Calculated properties

Task: estimate the DFT (r2SCAN) result for orthorhombic Fe₂ZrGa in Pmma.
Answer: volume 15.2 Å3/atom

Task: estimate the r2SCAN+rVV10 result for orthorhombic Y₂GaBi in Cmcm.
Answer: volume 27.6 Å3/atom